ZrSnS4 in No. 31 | r2SCAN+rVV10 | conduction-band effective mass: 0.52 mₑ